First-principles data

At the r2SCAN meta-GGA level, a Ga atom (neighbours O at 1.83, 1.83, 1.86 and 1.88 Å; nearest metal Ga at 3.14 Å; 4.22 Å from the defect) at an O vacancy (charge +1; the missing O was bonded to 3 Ga; nearest metals Ga at 1.9 Å, Ga at 2.1 Å, Ga at 2.9 Å, Ga at 3.0 Å and Zn at 3.5 Å) in amorphous Ga-Zn oxide (Ga:Zn = 5:1) (remark: not checked against measurements; a learned potential made the glass; this method's Ga and In couplings were 30 to 70% too small in two measured radicals; the isotropic part lacks core polarization; this form is never the stable one in HSE06) shows an isotropic ⁶⁹Ga hyperfine coupling of 52.0 MHz, a principal ⁶⁹Ga hyperfine value (smallest in size) of 49.9 MHz, a principal ⁶⁹Ga hyperfine value (middle in size) of 50.1 MHz and a principal ⁶⁹Ga hyperfine value (largest in size) of 56.0 MHz.